* In4GaP4As(010) surface (space group Imm2), film thickness 6.2 Å: HSE06 ionization energy 5.42 eV